According to r2SCAN, W<sub>2</sub>IrPt (Pmmm) has a formation energy of -0.24 eV per atom.
According to PBEsol, Y<sub>2</sub>Ni<sub>4</sub>AlSi<sub>3</sub> (P-4m2) (-0.8% biaxial strain in the (001) plane) (remark: doubtful) has a density of states within about 0.2 eV of the Fermi level of 0.544 states/eV per atom.
According to HSE06+D3(BJ), MoW3S3Se5 (P3m1) (remark: doubtful) has a calculated smallest direct gap of 0.634 eV.
At the PBEsol level, Sm<sub>6</sub>TaO<sub>12</sub> (R-3) shows a volume of 14.0 Å³ per atom.